DFT results

transition-state theory on rev-vdW-DF2//r²SCAN+rVV10 gives the etch step (*O)2Si(OH)2 + H2O(g) → (*O)Si(OH)3 + *OH (H2O breaking the Si-O back bond; once the site has reacted with 1 H2O) on a-SiO2 (1.4 free OH nm⁻²) (Si site with initial Si-O bond lengths of 1.61, 1.63, 1.63 and 1.64 Å, cleavage of the 1.61 Å bond, 1.45 nm² surface cell) (remark: r2SCAN+rVV10 missed its lab check on barriers; one patch of a glass that a learned potential made; one site of one small amorphous model; the surface is metastable, as it has a lower form) a log10 of the elementary-step rate per free surface site in s⁻¹ from the gas at p = 1 Torr and T = 25 °C of -12.7, a log10 of the elementary-step rate per free surface site in s⁻¹ from the gas at p = 1 Torr and T = 250 °C of -6.7, a log10 of the elementary-step rate per free surface site in s⁻¹ from the gas at p = 1 Torr and T = 600 °C of -3.3, a base-10 logarithm of the first-order rate constant in s⁻¹ for reaction of the adsorbed reactant at 25 °C of -12.7, a base-10 logarithm of the first-order rate constant in s⁻¹ for reaction of the adsorbed reactant at 250 °C of -2.2 and a base-10 logarithm of the first-order rate constant in s⁻¹ for reaction of the adsorbed reactant at 600 °C of 3.3.
transition-state theory on HSE06-D3(BJ)//r²SCAN+rVV10 predicts that the reaction H2S(g) → SH* + H* (dissociative adsorption; SH goes to the Si adatom and H to the Si rest atom) at an adatom and the nearest rest atom (bare Si and bare Si) on clean Si(111)-2×2 with adatoms (1.54 nm² cell) (remark: r2SCAN+rVV10 missed its lab check on barriers) has a common logarithm of the barrier-crossing frequency per free site, in s⁻¹, from the gas at 1 Torr and 600 °C of 4.5, a common logarithm of the barrier-crossing frequency per free site, in s⁻¹, from the gas at 1 Torr and 800 °C of 4.1 and a common logarithm of the barrier-crossing frequency per free site, in s⁻¹, from the gas at 1 Torr and 1000 °C of 3.9.